Relaxed structures from a DFT study of the reaction S (adatom) + As (top layer) → S (top layer) + As (adatom) (incorporation of an adatom) on clean Si(001)-2×1, with its top layer of As

They can include metastable forms and reference structures, such as a clean host or a free molecule. Learned potentials proposed many of the starting structures, and made any amorphous part.

A slab (As16H32SSi96), relaxed in r2SCAN+rVV10 with the first 64 atoms held:
145
Lattice="15.3748 0 0 0 15.3748 0 0 0 22.5" pbc="T T F"
H 1.922 0.789 6
H 5.766 0.789 6
H 9.609 0.789 6
H 13.453 0.789 6
H 1.922 3.055 6
H 5.766 3.055 6
H 9.609 3.055 6
H 13.453 3.055 6
H 1.922 4.633 6
H 5.766 4.633 6
H 9.609 4.633 6
H 13.453 4.633 6
H 1.922 6.899 6
H 5.766 6.899 6
H 9.609 6.899 6
H 13.453 6.899 6
H 1.922 8.476 6
H 5.766 8.476 6
H 9.609 8.476 6
H 13.453 8.476 6
H 1.922 10.742 6
H 5.766 10.742 6
H 9.609 10.742 6
H 13.453 10.742 6
H 1.922 12.32 6
H 5.766 12.32 6
H 9.609 12.32 6
H 13.453 12.32 6
H 1.922 14.586 6
H 5.766 14.586 6
H 9.609 14.586 6
H 13.453 14.586 6
Si 1.922 1.922 6.968
Si 5.766 1.922 6.968
Si 9.609 1.922 6.968
Si 13.453 1.922 6.968
Si 1.922 5.766 6.968
Si 5.766 5.766 6.968
Si 9.609 5.766 6.968
Si 13.453 5.766 6.968
Si 1.922 9.609 6.968
Si 5.766 9.609 6.968
Si 9.609 9.609 6.968
Si 13.453 9.609 6.968
Si 1.922 13.453 6.968
Si 5.766 13.453 6.968
Si 9.609 13.453 6.968
Si 13.453 13.453 6.968
Si 0 1.922 8.327
Si 3.844 1.922 8.327
Si 7.687 1.922 8.327
Si 11.531 1.922 8.327
Si 0 5.766 8.327
Si 3.844 5.766 8.327
Si 7.687 5.766 8.327
Si 11.531 5.766 8.327
Si 0 9.609 8.327
Si 3.844 9.609 8.327
Si 7.687 9.609 8.327
Si 11.531 9.609 8.327
Si 0 13.453 8.327
Si 3.844 13.453 8.327
Si 7.687 13.453 8.327
Si 11.531 13.453 8.327
Si 3.888 0 9.684
Si 7.645 0 9.685
Si 11.574 0 9.685
Si 15.331 0 9.684
Si 3.881 3.84 9.675
Si 7.656 3.847 9.692
Si 11.563 3.847 9.692
Si 15.338 3.84 9.675
Si 3.884 7.687 9.68
Si 7.644 7.687 9.686
Si 11.574 7.687 9.686
Si 15.334 7.687 9.68
Si 3.881 11.535 9.675
Si 7.656 11.527 9.692
Si 11.563 11.527 9.692
Si 15.338 11.535 9.676
Si 1.922 0 10.932
Si 9.609 0 10.938
Si 1.922 3.842 10.932
Si 1.922 7.687 10.932
Si 9.609 7.687 10.942
Si 1.922 11.533 10.932
Si 9.609 3.875 10.976
Si 9.609 11.5 10.976
Si 5.756 3.829 11.13
Si 13.462 3.829 11.13
Si 5.76 7.687 11.145
Si 13.459 7.687 11.145
Si 5.757 11.545 11.13
Si 13.462 11.545 11.13
Si 5.767 0 11.153
Si 13.452 0 11.153
Si 1.922 1.921 12.229
Si 9.609 1.927 12.236
Si 1.922 5.764 12.227
Si 1.922 9.61 12.227
Si 9.609 13.448 12.236
Si 1.922 13.454 12.229
Si 9.609 5.808 12.297
Si 9.609 9.567 12.297
Si 5.74 5.742 12.533
Si 13.479 5.742 12.533
Si 5.74 9.632 12.533
Si 13.478 9.632 12.533
Si 5.764 1.923 12.567
Si 13.454 1.922 12.567
Si 5.765 13.452 12.567
Si 13.454 13.452 12.567
Si 0.172 1.922 13.744
Si 3.672 1.922 13.743
Si 7.857 1.928 13.75
Si 11.362 1.927 13.75
Si 7.789 5.749 13.748
Si 11.43 5.748 13.748
Si 0.174 5.763 13.739
Si 3.67 5.762 13.739
Si 0.173 9.612 13.739
Si 3.67 9.612 13.739
Si 7.789 9.627 13.748
Si 11.429 9.626 13.748
Si 7.857 13.448 13.75
Si 11.362 13.447 13.75
Si 0.172 13.453 13.743
Si 3.672 13.452 13.743
As 0.643 0 15.171
As 3.201 0 15.17
As 8.331 0 15.174
As 10.887 0 15.174
As 0.643 3.844 15.17
As 3.201 3.844 15.17
As 8.332 3.849 15.183
As 10.887 3.849 15.183
As 0.638 7.687 15.164
As 3.205 7.687 15.164
As 7.635 7.688 15.199
As 11.584 7.687 15.199
As 0.643 11.531 15.17
As 3.201 11.53 15.17
As 8.331 11.526 15.183
As 10.887 11.525 15.183
S 9.609 7.688 16.299

A slab (As16H32SSi96), relaxed in r2SCAN+rVV10 with the first 64 atoms held:
145
Lattice="15.3748 0 0 0 15.3748 0 0 0 22.5" pbc="T T F"
H 1.922 0.789 6
H 5.766 0.789 6
H 9.609 0.789 6
H 13.453 0.789 6
H 1.922 3.055 6
H 5.766 3.055 6
H 9.609 3.055 6
H 13.453 3.055 6
H 1.922 4.633 6
H 5.766 4.633 6
H 9.609 4.633 6
H 13.453 4.633 6
H 1.922 6.899 6
H 5.766 6.899 6
H 9.609 6.899 6
H 13.453 6.899 6
H 1.922 8.476 6
H 5.766 8.476 6
H 9.609 8.476 6
H 13.453 8.476 6
H 1.922 10.742 6
H 5.766 10.742 6
H 9.609 10.742 6
H 13.453 10.742 6
H 1.922 12.32 6
H 5.766 12.32 6
H 9.609 12.32 6
H 13.453 12.32 6
H 1.922 14.586 6
H 5.766 14.586 6
H 9.609 14.586 6
H 13.453 14.586 6
Si 1.922 1.922 6.968
Si 5.766 1.922 6.968
Si 9.609 1.922 6.968
Si 13.453 1.922 6.968
Si 1.922 5.766 6.968
Si 5.766 5.766 6.968
Si 9.609 5.766 6.968
Si 13.453 5.766 6.968
Si 1.922 9.609 6.968
Si 5.766 9.609 6.968
Si 9.609 9.609 6.968
Si 13.453 9.609 6.968
Si 1.922 13.453 6.968
Si 5.766 13.453 6.968
Si 9.609 13.453 6.968
Si 13.453 13.453 6.968
Si 0 1.922 8.327
Si 3.844 1.922 8.327
Si 7.687 1.922 8.327
Si 11.531 1.922 8.327
Si 0 5.766 8.327
Si 3.844 5.766 8.327
Si 7.687 5.766 8.327
Si 11.531 5.766 8.327
Si 0 9.609 8.327
Si 3.844 9.609 8.327
Si 7.687 9.609 8.327
Si 11.531 9.609 8.327
Si 0 13.453 8.327
Si 3.844 13.453 8.327
Si 7.687 13.453 8.327
Si 11.531 13.453 8.327
Si 3.906 0.003 9.673
Si 7.649 0 9.685
Si 11.565 0 9.682
Si 15.329 0.001 9.678
Si 11.515 3.833 9.662
Si 15.341 3.837 9.663
Si 3.848 3.854 9.7
Si 7.642 3.853 9.702
Si 3.862 7.686 9.696
Si 7.643 7.688 9.693
Si 11.589 7.689 9.684
Si 15.336 7.688 9.682
Si 3.903 11.535 9.675
Si 7.68 11.521 9.704
Si 11.577 11.525 9.695
Si 15.362 11.538 9.669
Si 1.936 0.029 10.898
Si 9.626 7.681 10.931
Si 1.947 11.551 10.929
Si 9.606 15.363 10.947
Si 13.42 3.743 11.026
Si 1.884 3.915 10.987
Si 9.594 3.882 10.997
Si 1.898 7.712 10.974
Si 9.637 11.468 11.005
Si 5.739 3.85 11.145
Si 5.745 7.695 11.148
Si 13.472 7.665 11.149
Si 5.779 11.544 11.139
Si 13.492 11.542 11.112
Si 13.443 15.361 11.137
Si 5.777 0.006 11.156
Si 1.925 1.943 12.204
Si 9.599 1.921 12.242
Si 9.621 13.429 12.246
Si 1.949 13.493 12.196
Si 9.61 5.831 12.32
Si 9.688 9.516 12.336
Si 1.958 9.648 12.257
Si 13.394 5.613 12.383
Si 1.811 5.839 12.351
Si 13.44 1.901 12.543
Si 5.766 9.631 12.548
Si 13.545 9.643 12.518
Si 13.46 13.45 12.548
Si 5.762 1.933 12.568
Si 5.694 5.768 12.557
Si 5.781 13.456 12.569
Si 0.169 1.881 13.704
Si 3.665 1.942 13.731
Si 11.357 1.913 13.745
Si 15.293 5.557 13.742
Si 11.473 5.73 13.734
Si 7.767 5.846 13.745
Si 7.829 9.514 13.742
Si 3.684 13.488 13.731
Si 0.188 13.55 13.689
Si 7.849 1.942 13.759
Si 3.619 5.805 13.792
Si 3.706 9.642 13.779
Si 11.558 9.565 13.772
Si 0.214 9.808 13.768
Si 7.87 13.412 13.762
Si 11.38 13.427 13.751
S 7.841 7.68 14.99
As 0.637 0.024 15.15
As 0.649 11.719 15.143
As 3.197 0.028 15.163
As 0.621 3.73 15.156
As 3.17 3.837 15.175
As 10.89 3.844 15.165
As 8.327 3.904 15.172
As 11.969 7.605 15.198
As 3.298 7.749 15.247
As 8.371 11.444 15.177
As 10.936 11.485 15.175
As 3.212 11.598 15.176
As 8.343 15.364 15.182
As 10.895 15.36 15.173
As 14.414 6.792 15.587
As 0.846 8.491 15.661

A slab (As16H32SSi96), relaxed in r2SCAN+rVV10 with the first 64 atoms held:
145
Lattice="15.3748 0 0 0 15.3748 0 0 0 22.5" pbc="T T F"
H 1.922 0.789 6
H 5.766 0.789 6
H 9.609 0.789 6
H 13.453 0.789 6
H 1.922 3.055 6
H 5.766 3.055 6
H 9.609 3.055 6
H 13.453 3.055 6
H 1.922 4.633 6
H 5.766 4.633 6
H 9.609 4.633 6
H 13.453 4.633 6
H 1.922 6.899 6
H 5.766 6.899 6
H 9.609 6.899 6
H 13.453 6.899 6
H 1.922 8.476 6
H 5.766 8.476 6
H 9.609 8.476 6
H 13.453 8.476 6
H 1.922 10.742 6
H 5.766 10.742 6
H 9.609 10.742 6
H 13.453 10.742 6
H 1.922 12.32 6
H 5.766 12.32 6
H 9.609 12.32 6
H 13.453 12.32 6
H 1.922 14.586 6
H 5.766 14.586 6
H 9.609 14.586 6
H 13.453 14.586 6
Si 1.922 1.922 6.968
Si 5.766 1.922 6.968
Si 9.609 1.922 6.968
Si 13.453 1.922 6.968
Si 1.922 5.766 6.968
Si 5.766 5.766 6.968
Si 9.609 5.766 6.968
Si 13.453 5.766 6.968
Si 1.922 9.609 6.968
Si 5.766 9.609 6.968
Si 9.609 9.609 6.968
Si 13.453 9.609 6.968
Si 1.922 13.453 6.968
Si 5.766 13.453 6.968
Si 9.609 13.453 6.968
Si 13.453 13.453 6.968
Si 0 1.922 8.327
Si 3.844 1.922 8.327
Si 7.687 1.922 8.327
Si 11.531 1.922 8.327
Si 0 5.766 8.327
Si 3.844 5.766 8.327
Si 7.687 5.766 8.327
Si 11.531 5.766 8.327
Si 0 9.609 8.327
Si 3.844 9.609 8.327
Si 7.687 9.609 8.327
Si 11.531 9.609 8.327
Si 0 13.453 8.327
Si 3.844 13.453 8.327
Si 7.687 13.453 8.327
Si 11.531 13.453 8.327
Si 7.649 0 9.685
Si 11.565 0 9.681
Si 15.329 -0.001 9.678
Si 3.903 3.839 9.675
Si 11.576 3.85 9.695
Si 15.362 3.837 9.669
Si 7.68 3.854 9.704
Si 3.861 7.689 9.696
Si 7.643 7.687 9.693
Si 11.589 7.686 9.683
Si 15.335 7.687 9.682
Si 3.848 11.52 9.7
Si 7.642 11.521 9.702
Si 11.516 11.542 9.661
Si 15.341 11.538 9.664
Si 3.906 15.372 9.673
Si 9.607 0.011 10.947
Si 1.947 3.824 10.929
Si 9.625 7.694 10.931
Si 1.937 15.346 10.898
Si 9.637 3.907 11.005
Si 1.897 7.664 10.975
Si 1.884 11.46 10.988
Si 9.595 11.493 10.996
Si 13.42 11.631 11.026
Si 13.443 0.014 11.137
Si 5.779 3.83 11.139
Si 13.491 3.832 11.112
Si 5.745 7.68 11.148
Si 13.472 7.709 11.148
Si 5.739 11.525 11.145
Si 5.777 15.368 11.156
Si 1.949 1.882 12.197
Si 9.621 1.946 12.246
Si 1.925 13.432 12.204
Si 9.599 13.454 12.242
Si 1.959 5.727 12.256
Si 9.687 5.858 12.336
Si 9.61 9.544 12.319
Si 1.81 9.536 12.351
Si 13.394 9.76 12.384
Si 13.46 1.925 12.548
Si 5.765 5.743 12.548
Si 13.544 5.732 12.517
Si 13.44 13.473 12.543
Si 5.781 1.918 12.57
Si 5.694 9.607 12.557
Si 5.761 13.442 12.568
Si 0.187 1.825 13.689
Si 3.683 1.886 13.732
Si 7.829 5.861 13.742
Si 7.767 9.53 13.745
Si 11.473 9.645 13.734
Si 15.293 9.817 13.743
Si 3.664 13.433 13.732
Si 0.169 13.494 13.704
Si 11.357 13.462 13.745
Si 11.38 1.947 13.752
Si 7.87 1.963 13.762
Si 0.213 5.566 13.766
Si 3.706 5.733 13.779
Si 11.557 5.81 13.772
Si 3.618 9.569 13.793
Si 7.848 13.432 13.759
S 7.843 7.695 14.989
As 0.649 3.656 15.143
As 8.343 0.011 15.182
As 10.895 0.015 15.173
As 3.211 3.777 15.176
As 8.371 3.931 15.178
As 10.935 3.89 15.175
As 3.3 7.624 15.247
As 11.966 7.77 15.198
As 3.169 11.538 15.175
As 8.327 11.471 15.172
As 10.891 11.53 15.166
As 0.621 11.645 15.156
As 3.196 15.347 15.163
As 0.636 15.351 15.15
As 14.415 8.582 15.589
As 0.846 6.882 15.659

A slab (As16H32SSi96), relaxed in r2SCAN+rVV10 with the first 64 atoms held:
145
Lattice="15.3748 0 0 0 15.3748 0 0 0 22.5" pbc="T T F"
H 1.922 0.789 6
H 5.766 0.789 6
H 9.609 0.789 6
H 13.453 0.789 6
H 1.922 3.055 6
H 5.766 3.055 6
H 9.609 3.055 6
H 13.453 3.055 6
H 1.922 4.633 6
H 5.766 4.633 6
H 9.609 4.633 6
H 13.453 4.633 6
H 1.922 6.899 6
H 5.766 6.899 6
H 9.609 6.899 6
H 13.453 6.899 6
H 1.922 8.476 6
H 5.766 8.476 6
H 9.609 8.476 6
H 13.453 8.476 6
H 1.922 10.742 6
H 5.766 10.742 6
H 9.609 10.742 6
H 13.453 10.742 6
H 1.922 12.32 6
H 5.766 12.32 6
H 9.609 12.32 6
H 13.453 12.32 6
H 1.922 14.586 6
H 5.766 14.586 6
H 9.609 14.586 6
H 13.453 14.586 6
Si 1.922 1.922 6.968
Si 5.766 1.922 6.968
Si 9.609 1.922 6.968
Si 13.453 1.922 6.968
Si 1.922 5.766 6.968
Si 5.766 5.766 6.968
Si 9.609 5.766 6.968
Si 13.453 5.766 6.968
Si 1.922 9.609 6.968
Si 5.766 9.609 6.968
Si 9.609 9.609 6.968
Si 13.453 9.609 6.968
Si 1.922 13.453 6.968
Si 5.766 13.453 6.968
Si 9.609 13.453 6.968
Si 13.453 13.453 6.968
Si 0 1.922 8.327
Si 3.844 1.922 8.327
Si 7.687 1.922 8.327
Si 11.531 1.922 8.327
Si 0 5.766 8.327
Si 3.844 5.766 8.327
Si 7.687 5.766 8.327
Si 11.531 5.766 8.327
Si 0 9.609 8.327
Si 3.844 9.609 8.327
Si 7.687 9.609 8.327
Si 11.531 9.609 8.327
Si 0 13.453 8.327
Si 3.844 13.453 8.327
Si 7.687 13.453 8.327
Si 11.531 13.453 8.327
Si 11.558 0.003 9.698
Si 15.302 0.006 9.697
Si 3.879 3.83 9.654
Si 7.65 3.843 9.686
Si 15.309 3.848 9.702
Si 11.56 3.854 9.714
Si 3.903 7.697 9.653
Si 7.675 7.68 9.693
Si 11.596 7.684 9.686
Si 15.366 7.694 9.664
Si 3.873 11.535 9.67
Si 7.653 11.526 9.686
Si 11.559 11.524 9.701
Si 15.325 11.534 9.682
Si 3.864 15.369 9.675
Si 7.638 15.372 9.683
Si 1.93 3.823 10.907
Si 1.961 7.702 10.911
Si 1.916 11.536 10.929
Si 1.901 15.373 10.931
Si 9.591 3.843 10.987
Si 9.65 7.656 10.965
Si 9.598 11.476 10.98
Si 9.59 15.363 10.957
Si 5.747 3.81 11.105
Si 5.766 7.689 11.111
Si 13.504 7.753 11.115
Si 5.751 11.54 11.112
Si 5.743 15.345 11.122
Si 13.419 0.042 11.195
Si 13.431 3.891 11.21
Si 13.451 11.553 11.156
Si 2.152 5.758 12.143
Si 1.892 1.918 12.225
Si 1.938 9.614 12.22
Si 9.586 13.422 12.245
Si 1.902 13.454 12.229
Si 9.557 1.91 12.271
Si 9.617 5.762 12.323
Si 9.618 9.535 12.305
Si 5.707 1.883 12.512
Si 5.758 5.74 12.47
Si 13.74 5.885 12.517
Si 5.737 9.627 12.499
Si 13.485 9.637 12.57
Si 5.742 13.435 12.552
Si 13.432 13.469 12.585
Si 13.386 1.975 12.651
Si 0.434 5.774 13.605
Si 3.655 1.907 13.72
Si 7.743 1.883 13.719
Si 3.787 5.759 13.741
Si 7.729 5.804 13.701
Si 7.761 9.502 13.715
Si 0.204 9.598 13.745
Si 3.695 9.62 13.72
Si 7.82 13.391 13.745
Si 3.658 13.451 13.736
Si 0.156 1.945 13.76
Si 11.415 9.556 13.78
Si 11.332 13.421 13.763
Si 0.158 13.456 13.754
Si 11.246 1.93 13.854
Si 10.932 5.599 14.214
As 13.107 6.131 14.818
S 7.624 7.653 14.935
As 3.271 3.833 15.146
As 0.717 3.897 15.124
As 0.752 7.652 15.118
As 3.298 7.697 15.142
As 0.64 0.009 15.176
As 3.196 0 15.164
As 7.936 3.819 15.172
As 8.295 11.428 15.164
As 0.655 11.525 15.172
As 3.211 11.53 15.162
As 10.856 11.482 15.18
As 8.253 15.335 15.173
As 10.808 15.326 15.204
As 11.237 7.688 15.337
As 10.42 3.669 15.468

A slab (As16H32SSi96), relaxed in r2SCAN+rVV10 with the first 64 atoms held:
145
Lattice="15.3748 0 0 0 15.3748 0 0 0 22.5" pbc="T T F"
H 1.922 0.789 6
H 5.766 0.789 6
H 9.609 0.789 6
H 13.453 0.789 6
H 1.922 3.055 6
H 5.766 3.055 6
H 9.609 3.055 6
H 13.453 3.055 6
H 1.922 4.633 6
H 5.766 4.633 6
H 9.609 4.633 6
H 13.453 4.633 6
H 1.922 6.899 6
H 5.766 6.899 6
H 9.609 6.899 6
H 13.453 6.899 6
H 1.922 8.476 6
H 5.766 8.476 6
H 9.609 8.476 6
H 13.453 8.476 6
H 1.922 10.742 6
H 5.766 10.742 6
H 9.609 10.742 6
H 13.453 10.742 6
H 1.922 12.32 6
H 5.766 12.32 6
H 9.609 12.32 6
H 13.453 12.32 6
H 1.922 14.586 6
H 5.766 14.586 6
H 9.609 14.586 6
H 13.453 14.586 6
Si 1.922 1.922 6.968
Si 5.766 1.922 6.968
Si 9.609 1.922 6.968
Si 13.453 1.922 6.968
Si 1.922 5.766 6.968
Si 5.766 5.766 6.968
Si 9.609 5.766 6.968
Si 13.453 5.766 6.968
Si 1.922 9.609 6.968
Si 5.766 9.609 6.968
Si 9.609 9.609 6.968
Si 13.453 9.609 6.968
Si 1.922 13.453 6.968
Si 5.766 13.453 6.968
Si 9.609 13.453 6.968
Si 13.453 13.453 6.968
Si 0 1.922 8.327
Si 3.844 1.922 8.327
Si 7.687 1.922 8.327
Si 11.531 1.922 8.327
Si 0 5.766 8.327
Si 3.844 5.766 8.327
Si 7.687 5.766 8.327
Si 11.531 5.766 8.327
Si 0 9.609 8.327
Si 3.844 9.609 8.327
Si 7.687 9.609 8.327
Si 11.531 9.609 8.327
Si 0 13.453 8.327
Si 3.844 13.453 8.327
Si 7.687 13.453 8.327
Si 11.531 13.453 8.327
Si 3.887 0 9.688
Si 7.641 0 9.689
Si 11.569 0 9.689
Si 15.331 0 9.685
Si 3.858 3.849 9.695
Si 7.67 3.849 9.694
Si 11.544 3.839 9.674
Si 15.365 3.839 9.672
Si 3.873 7.687 9.685
Si 7.645 7.687 9.686
Si 11.579 7.687 9.671
Si 15.341 7.687 9.677
Si 3.858 11.526 9.695
Si 7.671 11.526 9.694
Si 11.545 11.536 9.674
Si 15.365 11.536 9.673
Si 1.92 0 10.939
Si 9.604 0 10.946
Si 9.621 7.687 10.927
Si 1.91 3.898 11.007
Si 9.62 3.894 11.004
Si 1.915 7.687 10.955
Si 1.91 11.476 11.007
Si 9.62 11.48 11.004
Si 5.766 3.813 11.108
Si 13.455 3.773 11.052
Si 5.757 7.687 11.134
Si 13.458 7.687 11.116
Si 5.767 11.562 11.108
Si 13.455 11.602 11.052
Si 5.765 0 11.165
Si 13.451 0 11.151
Si 1.917 1.93 12.237
Si 9.606 1.933 12.247
Si 1.917 13.445 12.238
Si 9.606 13.442 12.246
Si 9.664 5.853 12.331
Si 9.665 9.522 12.331
Si 13.462 5.667 12.399
Si 1.9 5.84 12.351
Si 1.901 9.534 12.352
Si 13.463 9.708 12.399
Si 5.735 5.718 12.489
Si 5.735 9.657 12.489
Si 5.757 1.928 12.575
Si 13.453 1.921 12.554
Si 5.757 13.447 12.575
Si 13.453 13.454 12.554
Si 0.161 1.929 13.747
Si 11.369 1.932 13.747
Si 0.007 5.767 13.742
Si 7.777 5.763 13.697
Si 11.545 5.772 13.742
Si 0.008 9.608 13.742
Si 7.778 9.613 13.696
Si 11.545 9.602 13.742
Si 0.161 13.446 13.747
Si 11.369 13.443 13.746
Si 3.663 1.933 13.759
Si 7.852 1.947 13.761
Si 3.746 5.771 13.782
Si 3.747 9.603 13.783
Si 3.663 13.441 13.759
Si 7.852 13.429 13.76
S 7.708 7.688 14.928
As 12.161 7.687 15.144
As 14.767 7.687 15.142
As 0.633 0 15.173
As 3.186 0 15.178
As 8.343 0.001 15.184
As 10.893 0 15.173
As 0.609 3.861 15.167
As 3.179 3.856 15.185
As 8.349 3.908 15.182
As 10.919 3.873 15.16
As 3.745 7.686 15.231
As 0.61 11.514 15.167
As 3.18 11.518 15.185
As 8.349 11.469 15.181
As 10.919 11.502 15.16
As 5.877 7.681 16.352

A slab (As16H32SSi96), relaxed in r2SCAN+rVV10 with the first 64 atoms held:
145
Lattice="15.3748 0 0 0 15.3748 0 0 0 22.5" pbc="T T F"
H 1.922 0.789 6
H 5.766 0.789 6
H 9.609 0.789 6
H 13.453 0.789 6
H 1.922 3.055 6
H 5.766 3.055 6
H 9.609 3.055 6
H 13.453 3.055 6
H 1.922 4.633 6
H 5.766 4.633 6
H 9.609 4.633 6
H 13.453 4.633 6
H 1.922 6.899 6
H 5.766 6.899 6
H 9.609 6.899 6
H 13.453 6.899 6
H 1.922 8.476 6
H 5.766 8.476 6
H 9.609 8.476 6
H 13.453 8.476 6
H 1.922 10.742 6
H 5.766 10.742 6
H 9.609 10.742 6
H 13.453 10.742 6
H 1.922 12.32 6
H 5.766 12.32 6
H 9.609 12.32 6
H 13.453 12.32 6
H 1.922 14.586 6
H 5.766 14.586 6
H 9.609 14.586 6
H 13.453 14.586 6
Si 1.922 1.922 6.968
Si 5.766 1.922 6.968
Si 9.609 1.922 6.968
Si 13.453 1.922 6.968
Si 1.922 5.766 6.968
Si 5.766 5.766 6.968
Si 9.609 5.766 6.968
Si 13.453 5.766 6.968
Si 1.922 9.609 6.968
Si 5.766 9.609 6.968
Si 9.609 9.609 6.968
Si 13.453 9.609 6.968
Si 1.922 13.453 6.968
Si 5.766 13.453 6.968
Si 9.609 13.453 6.968
Si 13.453 13.453 6.968
Si 0 1.922 8.327
Si 3.844 1.922 8.327
Si 7.687 1.922 8.327
Si 11.531 1.922 8.327
Si 0 5.766 8.327
Si 3.844 5.766 8.327
Si 7.687 5.766 8.327
Si 11.531 5.766 8.327
Si 0 9.609 8.327
Si 3.844 9.609 8.327
Si 7.687 9.609 8.327
Si 11.531 9.609 8.327
Si 0 13.453 8.327
Si 3.844 13.453 8.327
Si 7.687 13.453 8.327
Si 11.531 13.453 8.327
Si 3.862 0.005 9.695
Si 7.674 0.004 9.695
Si 3.875 3.84 9.68
Si 7.67 3.85 9.701
Si 11.553 3.849 9.69
Si 15.343 3.839 9.667
Si 3.847 7.684 9.684
Si 7.675 7.683 9.696
Si 11.551 7.69 9.672
Si 15.364 7.691 9.671
Si 3.881 11.536 9.677
Si 7.659 11.525 9.699
Si 11.559 11.527 9.694
Si 15.336 11.536 9.672
Si 11.54 15.37 9.677
Si 15.356 15.37 9.673
Si 1.917 3.845 10.949
Si 1.919 11.53 10.931
Si 1.91 0.046 10.999
Si 9.616 0.048 11.018
Si 9.615 3.896 11.018
Si 1.909 7.634 11.006
Si 9.631 7.633 11.008
Si 9.61 11.483 10.994
Si 5.76 3.833 11.116
Si 13.463 3.825 11.089
Si 5.75 7.732 11.082
Si 13.459 7.756 11.052
Si 5.757 11.549 11.136
Si 13.461 11.541 11.12
Si 5.77 15.344 11.109
Si 13.45 15.3 11.057
Si 1.91 9.605 12.235
Si 9.611 13.445 12.25
Si 1.913 13.456 12.232
Si 1.867 1.992 12.335
Si 9.639 9.536 12.325
Si 13.454 1.822 12.396
Si 9.663 2.006 12.359
Si 1.886 5.688 12.352
Si 5.729 5.812 12.435
Si 9.672 5.763 12.448
Si 13.477 5.829 12.356
Si 5.767 1.875 12.49
Si 5.725 9.633 12.527
Si 13.464 9.638 12.517
Si 13.448 13.44 12.548
Si 5.763 13.455 12.574
Si 3.742 1.883 13.744
Si 15.369 1.924 13.746
Si 3.757 5.818 13.739
Si 15.366 5.765 13.733
Si 7.689 5.909 13.725
Si 7.777 9.542 13.729
Si 0.146 9.607 13.73
Si 3.659 9.611 13.746
Si 0.155 13.451 13.737
Si 3.662 13.451 13.748
Si 7.781 1.92 13.768
Si 11.548 1.934 13.759
Si 11.643 5.83 13.798
Si 11.46 9.531 13.799
Si 7.858 13.426 13.765
Si 11.37 13.43 13.752
S 7.7 7.714 14.983
As 14.777 3.846 15.147
As 0.567 7.676 15.149
As 0.596 0.009 15.158
As 3.164 0 15.176
As 8.371 0.004 15.19
As 10.935 0.005 15.164
As 3.645 3.869 15.178
As 12.182 3.852 15.157
As 7.852 3.956 15.191
As 3.17 7.694 15.17
As 0.626 11.527 15.165
As 3.182 11.531 15.176
As 8.34 11.461 15.179
As 10.899 11.492 15.174
As 11.727 7.684 15.257
As 5.766 2.982 15.888
